First-principles data

ZnInAlS₄ (space group R3m), neutral In_Zn, 28-atom cell
functional: revPBE
theoretical maximum gap around the Fermi energy: 1.454 eV
theoretical E_LUMO − E_HOMO: 0.000 eV

NaLiCu₂Se₂ (space group P4mm), Br_Se (9-fold site), 25% Br
functional: GGA-PBEsol
theoretical maximum gap around the Fermi energy: 0.489 eV
theoretical E_LUMO − E_HOMO: 0.000 eV